Calculated properties

Q: What does r2SCAN on r2SCAN+rVV10 geometries give for an unsupported 6-cation-layer Hf0.5Zr0.5O2 (-111) slab cleaved from the monoclinic P21/c phase (Hf and Zr in alternate planes, bare, doped with 2 Gd for Hf and 1 O vacancy per 44 Å² cell, dopants in the outermost cation layer) (remark: not checked against measurements)?
A: The solution energy (taking up bixbyite Gd2O3 and giving off monoclinic HfO2) is -0.384 eV per Gd and the change on doping in the vacuum-level step (face near the dopants minus far face) is -1.16 eV.